At the DD-PBE0 on HSE06 geometries level, Ir_Al in alpha-aluminum(III) oxide (charge -3, spin 1/2, about C1 symmetry, nucleus: O with 3 Al at 1.80 to 1.87 Å and 1 Ir at 2.25 Å, 2.25 Å from the atom with the most spin) (remark: this charge is never the stable one; the sign means little, as η is near 1) shows a ¹⁷O C_Q of 1.23 MHz.
At the DD-PBE0 on HSE06 geometries level, the Si_La–V_O complex in hexagonal lanthanum sesquioxide (charge 0, spin 1/2, on the O site with 4 La at a mean 2.39 Å, about Cs symmetry, nucleus: O with 4 La at 2.36 to 2.41 Å, 4.66 Å from the atom with the most spin) (remark: this charge is never the stable one; the sign means little, as η is near 1) shows a ¹⁷O C_Q of -0.57 MHz.
At the r2SCAN on HSE06 geometries level, the Li_Ga–V_O complex in β-gallium sesquioxide (charge -1, spin 1/2, on the O site with 3 Ga at a mean 1.91 Å and the Ga site with 6 O at a mean 2.00 Å, about C1 symmetry, nucleus: O with 3 Ga at 1.85 to 1.94 Å, 1.85 Å from the atom with the most spin) (remark: this charge is never the stable one) shows a ¹⁷O C_Q of 6.65 MHz and a spin density integrated over the atom's Voronoi cell of 0.061 electrons.
At the r2SCAN on HSE06 geometries level, N_O in zircon-type ZrSiO4 (charge +2, spin 1/2, about C1 symmetry, nucleus: O with 1 Si at 1.60 Å and 2 Zr at 2.16 to 2.32 Å, 2.8 Å from the atom with the most spin) (remark: a lower, rearranged state exists) shows a ¹⁷O C_Q of -2.51 MHz and a spin density integrated over the atom's Voronoi cell of 0.030 electrons.
At the r2SCAN on HSE06 geometries level, the Al_Zr–W_Hf complex in hafnium zirconate [Pc] (polar orthorhombic phase, Hf and Zr in alternate (001) planes, charge +2, spin 1/2, about C1 symmetry, nucleus: O with 1 W at 1.97 Å and 2 Zr at 2.09 to 2.39 Å, 2.7 Å from the atom with the most spin) shows a ¹⁷O C_Q of -3.29 MHz and a spin density integrated over the atom's Voronoi cell of 0.049 electrons.
At the r2SCAN on HSE06 geometries level, the Hf_Ge–V_O complex in alpha-quartz germanium(IV) oxide (charge +1, spin 1/2, about C1 symmetry, nucleus: O with 2 Ge at 1.74 to 1.77 Å, 1.77 Å from the atom with the most spin) (remark: this charge is never the stable one) shows a ¹⁷O C_Q of -7.57 MHz and a spin density integrated over the atom's Voronoi cell of 0.077 electrons.
At the r2SCAN on HSE06 geometries level, N on O's site next to a vacancy of Y in cubic Y2O3 [Ia-3] (charge +1, spin 1/2, on the Y site with 6 O at a mean 2.28 Å, about C1 symmetry, nucleus: O with 1 N at 1.36 Å and 3 Y at 2.43 to 2.74 Å, 1.36 Å from the atom with the most spin, mean of 2 alike) shows a ¹⁷O C_Q of -11.5 MHz and a spin density integrated over the atom's Voronoi cell of 0.150 electrons.
At the DFT-HSE06 level, N on O's site next to Nb on Hf's site in monoclinic HfO2 [P21/c] (charge -1, spin 1/2, on the O site with 4 Hf at a mean 2.20 Å, about C1 symmetry, nucleus: O with 3 Hf at 2.13 to 2.25 Å and 1 Nb at 2.17 Å, 2.17 Å from the atom with the most spin) (remark: the sign means little, as η is near 1) shows a ¹⁷O C_Q of -1.29 MHz and an asymmetry of the EFG tensor of 0.90.
According to r2SCAN on HSE06 geometries, the P_Si–V_Hf complex in hafnon (hafnium(IV) silicate) (charge 0, spin 1/2, about C1 symmetry, nucleus: O with 1 Si at 1.63 Å and 2 Hf at 2.11 to 2.26 Å, 2.85 Å from the atom with the most spin) (remark: this charge is never the stable one) has a ¹⁷O C_Q of 2.66 MHz and a spin density integrated over the atom's Voronoi cell of 0.018 electrons.
According to r2SCAN on HSE06 geometries, the Al_Sn–N_O complex in rutile tin(IV) oxide [P4_2/mnm] (charge -1, spin 1/2, about C2v symmetry, nucleus: O with 3 Sn at 2.06 to 2.08 Å, 2.99 Å from the atom with the most spin, mean of 4 alike) has a ¹⁷O C_Q of 6.24 MHz and a spin density integrated over the atom's Voronoi cell of 0.011 electrons.
At the r2SCAN on HSE06 geometries level, the Ti_Mg–V_O complex in magnesium monoxide [Fm-3m] (charge -1, spin 3/2, about C4v symmetry, nucleus: O with 6 Mg at 2.06 to 2.15 Å, 3.57 Å from the atom with the most spin, mean of 4 alike) shows a ¹⁷O C_Q of 0.24 MHz and a spin density integrated over the atom's Voronoi cell of 0.022 electrons.
According to r2SCAN on HSE06 geometries, the Ga_Zr–Si_Zr complex in monoclinic zirconium(IV) oxide (charge 0, spin 1/2, about C1 symmetry, nucleus: O with 1 Si at 1.66 Å and 2 Zr at 2.22 to 2.80 Å, 2.13 Å from the atom with the most spin) (remark: a lower, rearranged state exists) has a ¹⁷O C_Q of 5.65 MHz and a spin density integrated over the atom's Voronoi cell of 0.376 electrons.